- tugtupite (Na$_4$BeAlSi$_4$O$_{12}$Cl): r2SCAN NLO coefficient d$_{powder}$ 0.32 pm/V, d$_{max}$ for E(2ω) ∥ E(ω) 0.44 pm/V, Miller's delta 0.166 pm/V
- orthorhombic SiO$_2$ [C222$_1$, orthorhombic]: r2SCAN NLO coefficient d$_{powder}$ 0.14 pm/V, d$_{max}$ for E(2ω) ∥ E(ω) 0.20 pm/V, Miller's delta 0.094 pm/V
- tetragonal CaCu$_2$F$_8$ [I422, tetragonal]: r2SCAN NLO coefficient d$_{powder}$ 0.00 pm/V, d$_{max}$ for E(2ω) ∥ E(ω) 0.00 pm/V
- monoclinic Mg$_3$Se$_2$S [Cc, monoclinic]: r2SCAN NLO coefficient d$_{powder}$ 2.14 pm/V, d$_{max}$ for E(2ω) ∥ E(ω) 2.97 pm/V, Miller's delta 0.072 pm/V
- tetragonal MgCdS$_2$ [P-4m2, tetragonal]: r2SCAN NLO coefficient d$_{powder}$ 5.36 pm/V, d$_{max}$ for E(2ω) ∥ E(ω) 7.32 pm/V, Miller's delta 0.123 pm/V
- BaAg2SiSe2S2 [C2]: r2SCAN NLO coefficient d$_{powder}$ 6.05 pm/V, d$_{max}$ for E(2ω) ∥ E(ω) 9.90 pm/V, Miller's delta 0.044 pm/V
- Ca4PrO(BO3)3 [Cm]: r2SCAN NLO coefficient d$_{powder}$ 1.60 pm/V, d$_{max}$ for E(2ω) ∥ E(ω) 2.34 pm/V, Miller's delta 0.186 pm/V
- GeRuSe [Pmn21]: r2SCAN NLO coefficient d$_{powder}$ 170 pm/V, d$_{max}$ for E(2ω) ∥ E(ω) 356 pm/V, Miller's delta 0.028 pm/V